Simulation summary

formula  symmetry  case  theory  remark  result
CdZnTe2  P3m1  +0.8% uniaxial strain along [1-100]  PBEsol  -  hole mass (harmonic mean over directions) 0.179 m_e; energy relative to the unstrained cell 0.251 meV/atom; uniaxial stress, positive in tension 0.382 GPa
AlGaN2  Cm  -2.4% (100) biaxial strain  PBE  -  hole mass (harmonic mean over directions) 0.652 m_e; energy relative to the unstrained cell 17.96 meV/atom; mean in-plane stress, positive in tension -11.11 GPa
Bi2S3  -  atomically thin sheet, biaxially strained in plane by +2%  GLLB-SC  -  hole mass (harmonic mean over directions) 1.217 m_e
K2NbBiO6  Fm-3m  -  PBEsol  doubtful  hole mass (harmonic mean over directions) 1.437 m_e
GeSi2  I-4m2  +2% uniaxial strain parallel to [001]  GFN1-xTB (tight binding)  -  hole mass (harmonic mean over directions) 0.241 m_e; energy relative to the unstrained cell 2.331 meV/atom; uniaxial stress, positive in tension 1.665 GPa
Ge4Si3Sn  P-4m2  +1.6% uniaxial strain parallel to [001]  GFN1-xTB (tight binding)  doubtful: the gap is so narrow that the bands may be inverted  hole mass (harmonic mean over directions) 0.125 m_e
KTaO3  Pm-3m  -  revPBE  doubtful  hole mass (harmonic mean over directions) 1.516 m_e
YScSi2O7  C2  +1.6% biaxial strain in the (100) plane  r2SCAN  doubtful  hole mass (harmonic mean over directions) 3.176 m_e
MgN4Si2Zn  P2_1  uniaxial ε_[001] = -4.5%, ε_⊥ = 0  LDA  doubtful  hole mass (harmonic mean over directions) 1.353 m_e
AsB3P2  Imm2  -  PBEsol+D3(BJ)  -  hole mass (harmonic mean over directions) 0.275 m_e
Mg3CdO4  Pm-3m  -1% biaxial strain in the (111) plane  AM05  doubtful  hole mass (harmonic mean over directions) 0.718 m_e
GaInP2  P-4m2  lattice parameters set to InAlP2 values  LDA  -  hole mass (harmonic mean over directions) 0.156 m_e